Simulation summary

1. U3NbSb5 (P6_3/mcm, No. 193): DFT-r2SCAN (remark: the magnetic order is undecided) net magnetic moment 0.37 μB/atom
2. CrSeCl (P-3m1): r2SCAN+rVV10 net magnetic moment 1.00 μB/atom
3. Nb2Co3Ga (P6_3/mmc, No. 194): DFT-r2SCAN net magnetic moment 1.07 μB/atom
4. NiNb3N2 (P-6m2, No. 187): DFT-r2SCAN net magnetic moment 0.00 μB/atom
5. TlInS2-III: HSEsol net magnetic moment 0.00 μB/atom
6. V2N3 (Pnma, No. 62): DFT-r2SCAN net magnetic moment 0.14 μB/atom
7. Li3Mn2CoP3 (P4/nmm, No. 129): DFT-r2SCAN net magnetic moment 0.07 μB/atom
8. ScVNiAl (F-43m, No. 216): DFT-PBE net magnetic moment 0.75 μB/atom